reaction Ti(N(CH3)2)2(Cp)* → Ti(N(CH3)2)2* + (Cp)* on Si-terminated TiSi(210) (axes b < c < a) / optB88-vdW//rev-vdW-DF2 (remark: this method puts whole depositions too far uphill) / reaction energy at infinite separation of the adsorbed species 0.29 eV
extra Ru atom in H-free amorphous silicon oxycarbide with 9% C, charge 0, mean over cells' lowest sites / DFT (r2SCAN) (remark: the glass is a bond-switching model) / net atomic charge of Ru from Bader analysis -0.15 e / total magnetic moment 0 μB
tungsten mononitride in Pm-3m, one H atom captured by the N monovacancy, H next to 4 W / r2SCAN+rVV10 on rescaled r2SCAN geometries (remark: not checked against measurements) / Eb of interstitial H to the vacancy (no ZPE, Eb > 0 for attraction) 1.13 eV / zero-point-corrected vacancy binding energy E_bind of interstitial H (ZPE from r2SCAN, positive when binding is favorable) 1.11 eV
(32-53) twin boundary in TaN of WC structure type / DFT (r2SCAN) (remark: not checked against measurements; a lower structure may exist) / ideal work of separation referenced to relaxed pristine surfaces 3.79 J m-2
gaseous ZnEt, name: ethylzinc / binary-encounter-Bethe (BEB) theory on Hartree-Fock orbitals with an ωB97M-V threshold (remark: not checked against measurements) / maximum total electron ionization cross section σ_max 9.11 Å² / electron energy at the ionization cross section maximum 70 eV
amorphous SiO2 with 4.1 OH per nm², reaction O-H* + MoF6 → O-MoF5* + HF at a full inhibitor layer of ethanol (bound by EtOH + OH* → C2H5O* + H2O; 3.4 per nm²), 1.45 nm² cell, gas at 10 Pa / transition-state theory on optB88-vdW//r2SCAN+rVV10 (remark: not checked against measurements; one patch of a glass that a learned potential made; the slab has a lower form; with estimated vibrations) / lg(r_net / s⁻¹) per site, competing pathways excluded, T = 250 °C -11.3 / lg(r_net / s⁻¹) per site, competing pathways excluded, T = 400 °C -8.8 / lg(r_net / s⁻¹) per site, competing pathways excluded, T = 550 °C -7.2
bare Ru(0001) surface, (cyclopentadienyl)tris(dimethylamido)hafnium adsorbed on a full inhibitor layer of iodoethane (bound by EtI → C2H4* + I* + ½ H2; 2.5 per nm²), 1.57 nm² cell / r2SCAN+rVV10 / nearest-neighbor distance from the molecule's H to inhibitor I 3.12 Å / elevation of the precursor's Hf above the highest non-hydrogen atom of the undisturbed layer 3.7 Å / Bader charge of the adsorbate -0.03 e
a-In–Ga–Zn–O with cation ratio In:Ga:Zn = 1:3:2, O atom (bonded to 1 In, 1 Ga and 2 Zn at 1.88 to 2.28 Å), defect-free, quenched sample 5 / LAK on r2SCAN geometries (remark: such values missed their lab check; a learned potential made the glass) / ¹⁷O quadrupole coupling C_Q (eQV_zz/h) -1.55 MHz
clean GaN(10-10), with one Al atom in the nearest like top site that isn't bonded to the site, reaction NH3(g) → NH2* + H* (dissociative adsorption; NH2 goes to the Ga atom and H to the N atom) at two bonded surface atoms (bare Ga and bare N), 1.32 nm² cell / r2SCAN+rVV10 (remark: this method missed its lab check on barriers; a higher saddle may lie on the way; the adsorbed state is at another site) / forward reaction barrier from the adsorbed state 1.22 eV
Me2S adsorbed on hydroxylated α-Al2O3(0001), with 15.3 bridging OH per nm², coverage 0.73 per nm², intact / r2SCAN+rVV10 / E_def,surf 0.05 eV / adsorbate strain energy (distortion/interaction analysis) 0.01 eV / interaction energy between the deformed adsorbate and the deformed surface -0.59 eV / adsorption energy contribution from nonlocal vdW correlation -0.24 eV
Sn-substitutional B in freestanding ML 1T-SnS2 / hybrid DFT (HSE06) (remark: one charge is never the lowest in HSE06 (negative U); such values missed their lab check) / (1+/0) donor level above the valence band 1.81 eV / (1+/0) donor level below the conduction band 0.72 eV / vacuum-referenced (+1/0) charge transition level -5.64 eV / (0/1-) acceptor level above the valence band 1.67 eV / (0/1-) acceptor level below the conduction band 0.85 eV / vacuum-referenced (0/-1) charge transition level -5.77 eV
reaction CH3N(C)CH3* + O* → CH3N(C)CH2* + OH* on the W(110) surface / rev-vdW-DF2 (remark: this method missed its lab check) / activation barrier with respect to the separately adsorbed reactants 1.40 eV